Calculated properties

* defect complex of an oxygen vacancy and an added sulfur atom near the a-Al2O3/a-InGa3Zn2O8 heterointerface, 0.3 Å from interface 1 on the amorphous InGa3Zn2O8 side: TASK (remark: one site in one model; one charge is only metastable; the glass itself may hold the carrier; includes a wider rearrangement of the stack; an unsure charge correction; the same calculation in HSE06 missed its lab check) transition level above valence band of amorphous InGa3Zn2O8 (+3/+2) -0.12 eV